{"compound": "Zr6MoIr5", "space_group": "Cmmm, No. 65", "method": "r²SCAN", "CIELAB lightness L*": 77, "colour parameter a*": 1, "b* value": 2, "C* (CIELAB color)": 2}